Simulation summary

| Crystal | Method | Remark | Result |
|---|---|---|---|
| amorphous indium lanthanum oxide (In:La = 5:1 in atomic ratio) with interstitial hydrogen | DFT (r2SCAN) | a learned potential made the glass; not checked against measurements; the RPA puts such levels lower in energy; some of its traps are shallow in r2SCAN, and may ionise in a larger cell | transition energy E(+1/-1), standard deviation over sites 0.30 eV; σ[ε(+1/-1)] over sites, any downhill hops included for each charge state 0.29 eV |
| Cl_O in a-InGaZnO<sub>4</sub> | DFT (r2SCAN) | a learned potential made the glass; not checked against measurements; some of its traps are shallow in r2SCAN, and may ionise in a larger cell | transition energy E(+1/-1), standard deviation over sites 0.46 eV |